Within hybrid DFT (HSE06), Na3Ca2PaO6 [C2/m] is found to have a theoretical energy gap of 5.45 eV.
strontium ferromolybdate [P2₁/c] was studied in r²SCAN+U, where its principal EFG component Vzz at the Sr site equals -3.23 ×10²¹ V/m², its strontium electric field gradient (EFG) asymmetry parameter equals 0.28, its magnitude of the Sr quadrupole coupling constant equals 23.8 MHz, its highest nuclear quadrupole resonance frequency of strontium equals 3.95 MHz, its principal EFG component Vzz at the Fe site equals 4.26 ×10²¹ V/m² and its iron electric field gradient (EFG) asymmetry parameter equals 0.14.
Within r²SCAN+rVV10, PuIF [P4/nmm] is found to have a first-neighbor distance r(Pu–F) of 2.56 Å and a first-neighbor distance r(Pu–I) of 3.30 Å.
C10H8Br2CdN2 [C2/c] was studied in r²SCAN+rVV10, where its C44 equals 0.5 GPa, its C55 equals 11.8 GPa, its C66 equals 1.4 GPa, its C15 equals 5.4 GPa, its C25 equals -0.3 GPa and its C35 equals 2.8 GPa.
Within DFT (r2SCAN), Ca₃CoN₃ [Cmcm] is found to have a separation of the two highest valence bands in the VBM spin channel of 0.21 eV.
Within hybrid DFT (HSE06), Na₄BiInO₆ [C2] is found to have a theoretical energy gap of 3.02 eV.
Within DFT (r2SCAN), CaCu₆O₈ [Fm3̄m] is found to have a reflectance at 450 nm of 28 %, a reflectance at 550 nm of 19 %, a reflectance at 633 nm of 24 % and a reflectance at 650 nm of 26 %.
Within DFT (r2SCAN), La2SnGe2 [P4/mbm] is found to have a density of states at the Fermi level with spin-orbit coupling of 0.43 per eV per atom.
Within DFT (r2SCAN), Fe₂Rh₄ZnAl [P4/mmm] is found to have a bare intraband plasma frequency ħω_p of 4.19 eV, an energy of the lowest plasmon mode of 16.89 eV, an opaque-surface solar absorptance α_sol of 43 %, a visible light transmission (VLT) through a 10 nm film of 14 %, a hyperbolic window width of 0.00 eV and an average interband dielectric loss factor ε″ over the 800–2500 nm band of 18.
Within r²SCAN+rVV10 shifted to the HSE06 gap, Tl₂SnAs₂Se₆ [P3̄] is found to have a static index of refraction (electronic only) of 3.15, a high-frequency dielectric constant of 9.91, a n(589 nm) of 3.29, a birefringence Δn at long wavelengths of 0.309, a birefringence Δn at 589 nm of 0.723 and a threshold energy for direct absorption of 1 per micrometer of 1.39 eV.
Sr₂HfS₄ [Pbam] was studied in r²SCAN+rVV10 shifted to the HSE06 gap, where its index of refraction for a-polarized light (589 nm) equals 2.44, its refractive index along the b axis at 589 nm equals 2.47 and its index of refraction for c-polarized light (589 nm) equals 2.59.
Sr2PtAg3Sn4 [P-4m2] was studied in DFT (r2SCAN), where its DOS at EF equals 0.44 per eV per atom.
Within hybrid DFT (HSE06), LaSbP₂ [Cm] is found to have a bandgap calculated with spin–orbit coupling (SOC) of 0.00 eV.
ordered In₀.₇₅Ga₀.₂₅ [Pmmn] was studied in DFT (r2SCAN), where its occupation n_4p per Ga atom equals 2.0 and its DOS-weighted average of E − EF over occupied Ga 4p states equals -3.36 eV.
CsSr₂TaO₅ [Immm] was studied in DFT (r2SCAN), where its mean atoms-in-molecules (AIM) basin volume for Cs equals 30.6 Å^3, its mean atoms-in-molecules (AIM) basin volume for Sr equals 17.0 Å^3, its mean atoms-in-molecules (AIM) basin volume for Ta equals 9.0 Å^3 and its mean atoms-in-molecules (AIM) basin volume for O equals 15.0 Å^3.
Within DFT (r2SCAN), AlMoSbO₆ [P3̄1c] is found to have a modulus of the Mo atomic spin moment with SO coupling of 1.12 μB.
Ba₃Bi₂ZnO₉ [P3̄m1] was studied in DFT (r2SCAN), where its opaque-surface solar absorptance α_sol equals 83 %, its visible light transmission (VLT) through a 10 nm film equals 79 %, its hyperbolic window width equals 0.00 eV and its average interband dielectric loss factor ε″ over the 800–2500 nm band equals 2.3.
EuAuAs [P6₃/mmc] was studied in DFT (r2SCAN), where its shear modulus equals 34.0 GPa, its Young's modulus E equals 87.3 GPa, its Poisson's ratio equals 0.28, its mass density equals 9.92 g/cm³, its K equals 62.6 GPa and its universal elastic anisotropy index equals 0.36.
Fe₅RuIr₆ [Immm] was studied in DFT (r2SCAN), where its net magnetization equals 0.14 μB/atom.
V₅W₄Mn [P4/mmm] was studied in DFT (r2SCAN), where its plasma frequency ωp equals 5.67 eV, its root-mean-square Fermi velocity equals 5.15 ×10⁵ m/s, its bulk resistivity × electron mean free path equals 8.72 ×10⁻¹⁶ Ω m², its minimum unscreened plasma frequency equals 4.20 eV, its largest principal plasma frequency equals 6.28 eV and its best-axis ρλ equals 7.04 ×10⁻¹⁶ Ω m².
α-tellurium monoiodide was studied in r²SCAN+rVV10, where its energy separation ΔE to the next valence band equals 0.09 eV.
ZnIBr [Ima2] was studied in r²SCAN+rVV10 shifted to the HSE06 gap, where its static index of refraction (electronic only) equals 1.94, its high-frequency dielectric constant equals 3.77, its n(589 nm) equals 2.00, its birefringence Δn at long wavelengths equals 0.080, its birefringence Δn at 589 nm equals 0.088 and its Abbe number equals 24.
Within DFT (r2SCAN), Zn₃WN₄ [I4̄2m] is found to have an effective mass of electrons in the (001) plane of 0.51 m₀ and an electron effective mass along c of 6.4 m₀.
Y₃PdN [Cmcm] was studied in DFT (r2SCAN), where its DOS at EF equals 0.59 per eV per atom.
K2NaNpSe4 [P2/m] was studied in r²SCAN+rVV10, where its atomic volume equals 28.9 Å^3/atom.
Within DFT (r2SCAN), Hf₃Fe₈Zn [R3m] is found to have a magnetic moment on the zinc atom of -0.11 μB.
Ag₇Ga [Fm3̄m] was studied in DFT (r2SCAN), where its plasma frequency ωp equals 6.98 eV, its root-mean-square Fermi velocity equals 11.5 ×10⁵ m/s and its bulk resistivity × electron mean free path equals 12.3 ×10⁻¹⁶ Ω m².
η-Mo₃Ni₃C was studied in DFT (r2SCAN), where its shear modulus equals 122 GPa, its Young's modulus E equals 319 GPa, its Poisson's ratio equals 0.31, its mass density equals 9.53 g/cm³, its K equals 284 GPa and its universal elastic anisotropy index equals 0.00.
Na₂Sc₂MoO₆ [C2/m] was studied in r²SCAN+U, where its net magnetization equals 0.18 μB/atom.
Within r²SCAN+rVV10, MgCd2Cl6 [C2/m] is found to have an electron m* at 23° relative to the a–b plane normal of 0.40 m₀, a me*[010] of 0.41 m₀ and an effective electron mass at 23° to the a direction of 0.53 m₀.
Within DFT (r2SCAN), TiMoSi [Pnma] is found to have a plasma frequency ωp of 3.16 eV, a root-mean-square Fermi velocity of 3.52 ×10⁵ m/s, a bulk resistivity × electron mean free path of 18.7 ×10⁻¹⁶ Ω m², a minimum unscreened plasma frequency of 2.82 eV, a largest principal plasma frequency of 3.39 eV and a best-axis ρλ of 16.4 ×10⁻¹⁶ Ω m².
Within DFT (r2SCAN), Rb₃NaZn₂H₈ [P3̄m1] is found to have an energy separation ΔE to the next valence band of 0.31 eV.